Task: estimate the HSE06 on r²SCAN geometries result for an O atom (bonded to 3 In and 1 Ga at 1.89 to 2.28 Å) in amorphous InGaZnO4 (cooled at 3 K/ps) (defect-free, quenched sample 2) (remark: such values missed their lab check; a learned potential made the glass).
Answer: quadrupole coupling C_Q of ¹⁷O -2.48 MHz

Q: What does CCSD(T)//ωB97X-D3(BJ) give for the gas-phase dissociative electron attachment e⁻ + OsOCl2 → OsCl2 + O⁻ (remark: not checked against measurements; some of this molecule's thresholds have a large triples correction)?
A: The thermochemical threshold energy at 0 K is 4.33 eV.

Q: What does PBE0-D3(BJ)//ωB97X-D3(BJ) give for gaseous LuS (name: lutetium monosulfide) (remark: not checked against measurements)?
A: The vertical ionization energy is 6.97 eV, the adiabatic ionization energy is 6.95 eV, the vertical electron affinity is 1.70 eV, the adiabatic electron affinity is 1.77 eV and the anion vertical detachment energy is 1.80 eV.

Task: estimate the ωB97M-V//r²SCAN+rVV10 result for the reaction [C5H7O2]* + Ru(EtCp)2 → EtCp* + [C5H7O2]Ru(EtCp)* (Ru(EtCp)2 = bis(ethylcyclopentadienyl)ruthenium) at a full inhibitor layer of acetylacetone (enol) (bound by Hacac + OH* → C5H7O2* + H2O; 3.3 per nm²) on amorphous HfO2 with 6.7 OH/nm² (1.19 nm² cell) (remark: not checked against measurements; crowded by its periodic images; from a constrained structure, not a true saddle; one patch of a glass that a learned potential made).
Answer: activation barrier (from the adsorbed state) 4.96 eV

Q: What does optB88-vdW//rev-vdW-DF2 give for the reaction Ru(cymene)(chd)* → Ru(cymene)* + chd* on Ru(10-15) (chd: 1,3-cyclohexadiene, cymene: p-cymene) (remark: this method puts whole depositions too far uphill)?
A: The reaction energy (each species adsorbed separately) is -0.81 eV.

Q: What does r²SCAN-D4/SMD//B3LYP-D4 give for the aqueous oxidation of the Si-Si bond of Si(SiH3)(OH)2-SiH3 (a cluster model of silicon) by peracetic acid (3 further explicit waters, etchant at 1 mol/L, an alternative to the lowest path found, multistep oxidation) (remark: this method missed its lab check; rough, as a constrained structure stands in for a saddle)?
A: The Gibbs energy barrier at 25 °C (largest rise from the reactants or any minimum reached first) is 71.1 kJ/mol.

Q: What does rev-vdW-DF2 give for the reaction C2* → 2 C* on Ni-terminated δ-Ni2Si(100) (axes b < a < c) (remark: the surface itself rearranges)?
A: The C-C distance in the transition state (breaking bond) is 2.20 Å, the magnitude of the transition state's imaginary frequency (rigid slab) is 284 cm-1, the net Bader charge on the adsorbate in the transition state is -1.67 e and the zero-point correction to the forward barrier is -0.05 eV.

Q: What does HSE06-D3(BJ)//r²SCAN+rVV10 with a CCSD(T) cluster correction give for the etch step (*Si)Si(OH)3 + H2O(g) + H2O(g) → *SiH + H2O(g) + Si(OH)4(g) (H2O breaking the last Si-Si back bond, with a second H2O as the proton's relay; once the site has reacted with 2 H2O) on (2×1)-reconstructed Si0.5Ge0.5(100) surface with each dimer atom terminated by one hydrogen atom (at the Si that starts bonded to O at 1.63, O at 1.64, O at 1.65 and Si at 2.36 Å, whose 2.36 Å bond breaks, 1.22 nm² cell) (remark: not checked against measurements; one random arrangement of the alloy)?
A: The co-adsorption energy of both molecules before reaction (negative if bound) is -0.87 eV.

Task: estimate the ωB97M-V/SMD//B3LYP-D4 result for the aqueous cleavage of the Si-H bond of SiH(SiH3)2-H (a cluster model of silicon) by NH3 (3 further explicit waters, etchant at 1 mol/L, direct path with no adduct) (remark: this method missed its lab check; rough, as its top isn't a saddle).
Answer: Gibbs energy barrier at 25 °C (largest rise from the reactants or any minimum reached first) 163.2 kJ/mol, log10 of the Eyring rate per bond in s⁻¹ (25 °C, 1 mol/L of etchant) -15.8 and log10 of the second-order Eyring rate constant per bond in L mol⁻¹ s⁻¹ (25 °C, dilute limit) -15.8

Task: estimate the r²SCAN result for interstitial H in amorphous In-Zn oxide (In:Zn = 2:1) (mean over samples) (remark: a learned potential made the glass; not checked against measurements; the RPA puts such levels lower in energy).
Answer: transition level below conduction band (+1/-1, between each charge's most stable site, counting only the hydride at -1) -1.38 eV

Q: What does transition-state theory on rev-vdW-DF2//r²SCAN+rVV10 (no better than guessing on published processes) give for the initial uptake of MoCl5 after the inhibitor 3-hexyne (100 Pa; a layer with a one-molecule gap in each cell wherever it stays) on bare TiN(100) vs. amorphous SiO2 (4.1 OH nm⁻²) (precursor at 10 Pa) (remark: this method missed its lab check on sticking probabilities; first steps on ideal surfaces, not a film's selectivity; one patch of a glass that a learned potential made; the slab has a lower form; this approach missed its lab check on selectivity; uptake on SiO2 may be too low; uptake on TiN(100) is rough)?
A: The log10 of the uptake rate on TiN(100) over that on SiO2 (250 °C) is 2.0, the log10 of the uptake rate on TiN(100) over that on SiO2 (400 °C) is 2.5 and the log10 of the uptake rate on TiN(100) over that on SiO2 (550 °C) is 2.8.

Q: What does LDA give for perovskite SrTiO3:Ba (3 Ba_Sr per 4 f.u.) (lowest arrangement found, (111) film at -2% biaxial strain, space group Pm, pseudocubic axes a ≤ b ≤ c, single domain at 0 K and fixed strain) (remark: the same calculation in r2SCAN+rVV10 missed its lab check; functionals disagree over twofold along one direction; functionals disagree on how polar it is; for one orientation of the dopants; the cell is polar, so this may be a frozen ferroelectric's response; omits the quantum motion that keeps real SrTiO3 non-polar)?
A: The lowest principal static permittivity is 246, the middle principal static permittivity is 264 and the highest principal static permittivity is 340.

Task: estimate the r²SCAN-D4//PBE0-D3(BJ) result for the gas-phase reaction Sr(OtBu)2 → Sr(OH)(OtBu) + Me2C=CH2 (remark: not checked against measurements).
Answer: reaction enthalpy at 298 K 66.4 kJ/mol

Q: What does HSE06 (relaxed in HSE06) give for the molecular O2 interstitial defect in amorphous InZnO (In/Zn = 1/3) (at a site beside a void where it rests at charge 0 as a triplet O2 molecule, with O bonded to Zn at 2.36 Å, and O bonded to Zn at 2.31 Å, Fermi level at the conduction band minimum, against O2 gas) (remark: a learned potential made the glass; not checked against measurements, and a related check on crystals missed; without dispersion; one site in one model; includes a lasting rearrangement of the glass)?
A: The formation energy (charge 0) is 2.44 eV.

Task: estimate the transition-state theory on r²SCAN-D4//PBE0-D3(BJ) result for the gas-phase reaction Sc(OiPr)3 → Sc(OH)(OiPr)2 + propene (remark: not checked against measurements).
Answer: log10 of the high-pressure rate constant in s⁻¹ (200 °C) -15.3, log10 of the high-pressure rate constant in s⁻¹ (300 °C) -10.3 and log10 of the high-pressure rate constant in s⁻¹ (400 °C) -6.8

Task: estimate the r²SCAN result for the recoil ejection of NH2 from the surface of rearranged form of α-cristobalite SiO2(101) with NH2 (kick along the outward normal to the group NH2 as a whole, which has 1 N-Si bond to the surface and whose N lies 0.89 Å below the highest atom, 1.63 nm² cell at 0 K) (remark: not checked against measurements).
Answer: frozen-atom removal energy (to take neutral NH2 far away with every atom frozen) 5.19 eV